Q: What does DFT-r2SCAN give for Sr₂Ir₂CdSi (space group P4mm)?
A: The lattice constant a is 4.376 Å, the lattice constant c is 7.688 Å, the density is 7.899 g/cm³, the mean distance to the nearest neighbour is 2.703 Å and the mean distance from Cd to its 4 nearest neighbours is 2.777 Å.